Simulation summary

* MgSnO2(0 1 0) surface in P2_1/m, no. 11, slab thickness = 5.3 Å: PBEsol IP 4.52 eV
* w-AlN(10-10) surface, slab thickness = 10.8 Å: HSE06@PBE IP 6.58 eV; vs observed: AlN (P63mc): ionisation energy = 9.5 eV (air-exposed epitaxial film, unchanged after sputter and anneal, synchrotron ARUPS)
* zinc-blende GaN(1 1 0) surface, slab thickness = 9.6 Å: HSE06@PBE IP 6.65 eV; vs observed: GaN (P63mc): ionisation energy = 7.5 eV (p-type; sum of electron affinity and band gap)
* Mg2ZnO3(0 0 1) surface in Immm, no. 71, slab thickness = 13.6 Å: HSE06 IP 5.28 eV
* GeSi3 in R3m, (11-20) surface, 15.5 Å film, hydrogen-capped: HSE06@PBE IP 4.86 eV
* ferroelectric LiTaO3(11-20) surface, slab thickness = 10.3 Å: PBE IP 6.94 eV
* orthorhombic tridymite (SiO2) in C222_1, no. 20, (1 1 0) surface, slab thickness = 13.2 Å: PBE IP 6.54 eV; vs observed: SiO2 (amorphous): ionisation energy = 9.4 eV
* Sc5AlN6(1 0 0) surface in C2/m, no. 12, slab thickness = 13.2 Å: PBE IP 3.34 eV
* InSb3Se2STe3, sheet: PBE (remark: doubtful) IP 5.33 eV
* ordered Sc0.5In0.5N, thin (11-20)-oriented layer, roughly 7 angstroms thick: HSE06 IP 5.24 eV
* TlInS2-II(11-20) surface in R-3m, no. 166, slab thickness = 7.7 Å: PBE IP 5.48 eV
* WTe2, 2D form, at an in-plane biaxial strain of -0.75%: PBE IP 4.60 eV
* 1T-SnS2, 2D form, 1L: HSE06@PBE IP 7.32 eV; vs observed: SnS2 (P-3m1): ionisation energy = 6.44 eV (single crystal, 300 K, slight surface contamination, possible band bending, XPS)
* ZrO2 in P42/nmc, (100) surface, 9.0 Å film: PBEsol IP 5.14 eV
* beta-Si3N4(0001) surface, slab thickness = 4.4 Å: HSE06@PBE IP 6.75 eV
* tetragonal HfO2(1 0 0) surface, slab thickness = 5.4 Å: HSE06@PBE IP 6.01 eV
* ordered Sc0.6Al0.4N(0 1 0) surface in Immm, no. 71, slab thickness = 4.4 Å: LDA IP 4.17 eV
* Sn3SeTe2(10-10) surface in P-3m1, no. 164, slab thickness = 15.1 Å: HSE06 IP 4.39 eV
* ordered In0.5Ga0.5S0.5Se0.5 in R3m, no. 160, 2D form, number of layers: 3: PBE+D3(BJ) (remark: doubtful) IP 6.13 eV
* ordered Si0.5Sn0.5(11-20) surface in R-3m, no. 166, 4.2-Å-thick slab passivated with hydrogen: PBE IP 5.06 eV
* rhombohedral CrCl3 in R-3, sheet, 2 layers: LDA IP 6.61 eV
* ordered In0.5Al0.5N(0 1 0) surface in Pmc2_1, no. 26, slab thickness = 11.6 Å: LDA IP 5.44 eV
* MgSiO3(1 0 0) surface in C2/m, no. 12, slab thickness = 5.2 Å: HSE06@PBE IP 7.75 eV
* tetragonal rutile SnO2(1 0 0) surface, slab thickness = 4.8 Å: LDA IP 8.12 eV; vs observed: SnO2 (P42/mnm): ionisation energy = 7.9 eV (valence band maximum relative to vacuum)